{"formula": "Al2PAs", "sg": "R3m", "case": "Pb substituting for Al (next to 3 As and 1 P), under +0.5% of biaxial strain in the (0001) plane ({111} on the underlying cubic axes), 1 in 14", "xc": "GGA-PBEsol", "lattice constant a [Å]": 3.961, "lattice constant c [Å]": 19.59, "mean distance from the doped site to its 4 nearest neighbours [Å]": 2.706, "change in volume per atom [%]": 1.582}